With GGA-PBEsol, we obtain for Sn2Si3C3 [Pm] (on the lattice of Ge2Si3C3) an average DOS within approximately ±0.2 eV of the Fermi level of 0.203 states/eV per atom.